First-principles data

## AlNi (Pm3̄m), Sb diffusion by exchange with a vacancy, initial configuration Sb on Ni site plus V(Ni), ground-state pair has Sb shifted to the Al site
RPBE on r²SCAN geometries results
remark: not checked against measurements; may not be converged with the cell's size; the host rearranges differently round the pair and the lone vacancy
solute–vacancy binding energy (positive = attractive): 0.56 eV